Crystal, Space group, System, Method, Remark, Surface energy [J/m2]
Ti3P-type Nb₃Si, P4₂/n, (120) surface, r2SCAN+rVV10, -, 2.7
CrCoGa₂, Fm3̄m, (111) surface, r²SCAN, -, 1.4
ordered In₁.₇₅Ga₀.₂₅O₃, C2/c, (211̄) surface, r²SCAN, -, 1.0
RhTaO₄, I4₁md, (100) surface, r²SCAN, -, 1.2
Ca₇GeRu₁₆O₄₈, Cm, (001) surface, GGA-PBEsol, -, 0.6
Ti₃Si, P4₂/n, (310) surface, r²SCAN, -, 2.1
Sc₅As₄Te, P6₃/mmc, (0001) surface, r2SCAN+rVV10, -, 1.2
LiNi₅Si₃, P6₃/mcm, "(101̄2) surface, NM calculation", r²SCAN, -, 1.5
anti-ThCr2Si2-type Gd₂BiO₂, -, (001) surface, r²SCAN, -, 1.0
Pd₄Au, I4/m, (231) surface, r²SCAN, -, 1.6
BaNb₄O₁₁, P6₃22, (213̄0) surface, r²SCAN, -, 0.9
YPt₂Sn, P6₃/mmc, (101̄3) surface, r2SCAN+rVV10, -, 1.6
AgCd₂AlTe₄, I4̄, (105) surface, r2SCAN+rVV10, perhaps lowered by a distortion, 0.5
Sc₂Al₃, Fdd2, (301) surface, r2SCAN+rVV10, -, 1.7
Ba3SrCa2W2O12, P1, (1-10) surface, r²SCAN, -, 1.2
Ta₂Ni₃, P4/nmm, "(110) surface, NM calculation", r²SCAN, -, 2.4
HfTiRe, Imma, (112) surface, r²SCAN, -, 2.6
melilite-type Na₂ZnV₂O₇, -, (102) surface, r²SCAN, -, 0.4
MnCo₅Al₂, P4/mmm, (113) surface, r²SCAN, -, 2.5
Ag₃Au₇, C2/m, (112̄) surface, r²SCAN, -, 0.9
BiIn₃Te₃, Cm, (310) surface, r2SCAN+rVV10, -, 0.4
Cs₂ZnSnTe₄, I4̄2m, (211) surface, r²SCAN, -, 0.2
Fe₄Ir₃, C2/m, (311) surface, r²SCAN, -, 2.3
Mg₃Se₂S, Cc, (331̄) surface, r²SCAN, -, 0.6
ZnMn₂Te₄, Fd3̄m, (100) surface, r²SCAN, -, 0.3
TmAgMo₂O₈, P2/c, (011) surface, r²SCAN, perhaps lowered by a distortion, 0.4
BiZrO4, P-1, (001) surface, r2SCAN+rVV10, -, 1.1
FeCo₅Ga₆, Immm, (100) surface, r²SCAN, -, 1.6
Sc₄GeN₃, P6₃/mmc, (101̄2) surface, r2SCAN+rVV10, -, 2.1
NiIn₂O₄, Imma, (121) surface, r²SCAN, -, 1.3
Y₇GaCr₈Te₈O₄₈, P1̄, (011) surface, r2SCAN+U, may be polar, 1.3
antiperovskite Ca₃PbO, -, (110) surface, r2SCAN+rVV10, may be polar, 1.5